DFT results

Task: estimate the r2SCAN result for YScCu2As4 (P4mm).
Answer: ε″ (interband, 0.5 eV) 31, ε″ (interband, 0.75 eV) 23, ε″ (interband, 1 eV) 15, ε″ (interband, 1.25 eV) 14, ε″ (interband, 1.5 eV) 17 and ε″ (interband, 2 eV) 14

Task: estimate the r²SCAN+SOC result for Cd3(TeO3)2Br2 (C2/m, #12).
Answer: spin splitting of the valence band 0.00 meV, valence-band spin-splitting coefficient α 0.00 eV Å, SOC-induced conduction-band spin splitting 0.00 meV and SOC-induced spin-splitting parameter α (conduction band) 0.00 eV Å

Task: estimate the r2SCAN result for Sc5PtGa4 (P4/mmm).
Answer: formation enthalpy -0.78 eV/atom

Q: What does r2SCAN give for Mg2FeRh3 (P4/mmm, #123)?
A: The hyperbolic bandwidth is 0.00 eV and the avg. Im ε_inter for λ from 800 to 2500 nm is 32.

Q: What does r²SCAN+rVV10 give for In2GaF5 (C2/c)?
A: The effective mass of holes at 2° to the c-axis is 0.64 m_e, the hole effective mass along b is 3.6 m_e and the mh* (2° from a*) is 4.4 m_e.

Task: estimate the r²SCAN+rVV10 result for C12H24N3O12Sm (R3, #146).
Answer: electron band mass 9.70 m_e

Task: estimate the r2SCAN result for CaO2 (I4/mmm).
Answer: volumetric mass density 3.33 g/cc
Experimentally, CaO2 (I4/mmm) has a density of 3.23 g/cm³.

Q: What does r2SCAN give for Pt3Zn2Ga (Cmmm, #65)?
A: The bare Drude plasma energy is 7.27 eV, the minimum Drude plasma frequency over polarization directions is 6.15 eV, the lowest plasmon frequency is 15.98 eV, the negative of the ratio of the real to the imaginary part of the permittivity at 633 nm is 0.42, the total solar absorptance of an opaque surface is 36 % and the visible light transmittance of a 10 nm film is 38 %.

Q: What does r2SCAN give for EuRh3C (Pm-3m, #221)?
A: The ε″ (interband, 0.5 eV) is 12, the ε″ (interband, 0.75 eV) is 14, the ε″ (interband, 1 eV) is 20, the ε″ (interband, 1.25 eV) is 25, the ε″ (interband, 1.5 eV) is 27 and the ε″ (interband, 2 eV) is 25.

Q: What does r²SCAN shifted to the HSE06 gap give for CsNaRuF6 (P312)?
A: The n(0) is 1.47, the electronic dielectric constant is 2.16, the refractive index at a wavelength of 589 nm is 1.49, the Δn(λ → ∞) is 0.006, the double refraction for 589 nm light is 0.009 and the direct-transition absorption onset at α = 1 × 10⁴ cm⁻¹ is 2.53 eV.

Q: What does r²SCAN+rVV10 give for Sr2AgSb (Fm-3m, #225)?
A: The linear pressure coefficient of Eg is -26.1 meV/GPa, the theoretical bandgap volume deformation potential αV is 1.00 eV, the theoretical aV (lowest direct gap) is -1.12 eV and the bulk modulus is 38.4 GPa.

Task: estimate the r2SCAN result for SrRhInSn (R3m, #160).
Answer: resistivity–mean free path product along the worst axis 19.2 ×10⁻¹⁶ Ω m²